Computed values

| crystal | space group | case | method | remark | result |
|---|---|---|---|---|---|
| isolated Mo adatom on Cu(111) | - | - | RPBE | the same calculation in r2SCAN+rVV10 missed its lab check on barriers | lowest-barrier direction's hop activation energy 0.019 eV |
| amorphous HfO2 between TiN(001) electrodes with 5.2 more O per nm² | - | O atom (bonded to 3 Hf at 2.01 to 2.29 Å; 4.2 Å into the amorphous HfO2 from the electrode's outer plane) in a stack | LAK ΔSCF on r²SCAN geometries | atoms' shifts narrowly missed their lab check; one small model of the interface; the stack has a lower, rebuilt form; the oxide's binding energies are probably too high | XPS binding energy of O 1s with respect to the Fermi level, calibrated to a single experimental line 530.35 eV |
| B2 AgZn | - | r2SCAN structure | LAK | - | ρ₀λ product (constant mean free path approximation) 8.22 ×10⁻¹⁶ Ω m² |
| Si$_{3}$H$_{8}$_ads → SiH$_{3}$SiHSiH$_{3}$_ads + H_ads on silicon-terminated TaSi$_{2}$(10$\bar{1}$2) | - | - | RPBE//rev-vdW-DF2 | not checked against measurements; an adsorbate has partly split | reaction energy with each species adsorbed separately -0.53 eV |
| gamma-InSe | R3m | C on Se's site, on the 3a site with 3 In neighbours at a mean 2.65 Å | hybrid DFT (HSE06) | - | acceptor ionization energy (-/0) 0.25 eV; (-/0) CTL below the CBM 0.90 eV |
| TiC | Fm-3m | cleavage on the (100) plane, cut between atomic planes 2.16 Å apart, with Ti and C outermost on both sides | DFT (r2SCAN) | - | normal traction T$_{n}$ at rigid opening δ = 0.15 Å 20.9 GPa; normal traction T$_{n}$ at rigid opening δ = 0.3 Å 29.6 GPa; normal traction T$_{n}$ at rigid opening δ = 0.45 Å 31.6 GPa; normal traction T$_{n}$ at rigid opening δ = 0.6 Å 30.0 GPa; normal traction T$_{n}$ at rigid opening δ = 0.8 Å 25.1 GPa; normal traction T$_{n}$ at rigid opening δ = 1.05 Å 18.5 GPa |
| wurtzite GaN alloyed with In at 33.3% of the cation sites | - | (0001) film at -3% biaxial strain, one quasi-random Ga32In16N48 cell, uniform polarization reversal through the layered hexagonal structure | HSE06 on r²SCAN+rVV10 geometries | not checked against measurements | ferroelectric switching barrier 607.5 meV per formula unit |
| aqueous [Cu(C2H2N3)(H2O)4]⁺ | - | square pyramidal, doublet, ligand bound by 1 ring N; ligand, in any protonation state: 1,2,3-triazole | ωB97M-V/SMD//B3LYP-D4 with 12 explicit outer waters | - | total IAO charge on the outer water molecules 0.34 e |